Simulation summary

Formula & Case & Functional & Remark & Result \\
\hline
In-Zn-O in the amorphous phase (In:Zn at. ratio 1:2) & O atom (of those within 4 Å) whose 1s level changes most at an O vacancy holding two H (charge 0) & r²SCAN ΔSCF & not checked against measurements; a learned potential made the glass; some sites include a lasting rearrangement of the glass & core-level O 1s binding-energy shift (relative to its element's mean in the defect-free film, mean over 8 sites) -0.14 eV; core-level O 1s binding-energy shift (relative to its element's mean in the defect-free film, lowest of 8 sites) -0.66 eV; core-level O 1s binding-energy shift (relative to its element's mean in the defect-free film, highest of 8 sites) 0.61 eV; scatter (1σ) of the core-level O 1s binding-energy shift (over 8 sites) 0.44 eV; core-level O 1s binding-energy shift (relative to its element's mean in the defect-free film, mean over the 3 sites where it's bonded to 2 In and 1 Zn) -0.16 eV; core-level O 1s binding-energy shift (relative to its element's mean in the defect-free film, mean over the 3 sites where it's bonded to 2 In and 2 Zn) -0.05 eV \\
amorphous InGaZnO_x (In/Ga/Zn molar ratio 2/3/1) & O atom (of a hydroxyl; neighbours Ga at 2.10 Å (which has 6 O), In at 2.29 Å (6 O), Zn at 2.32 Å (5 O); H at 0.989 Å; 0.99 Å from the defect) at interstitial H (charge +1; as a hydroxyl; nearest metals Ga at 2.5 Å, Zn at 2.6 Å, Zn at 2.8 Å, In at 2.9 Å and In at 2.9 Å) & LAK ΔSCF on r²SCAN geometries & a learned potential made the glass; without the cell's charged background, about 0.2 eV higher per unit of positive charge & core-level O 1s binding-energy shift (relative to its element's mean in the defect-free film) 1.02 eV \\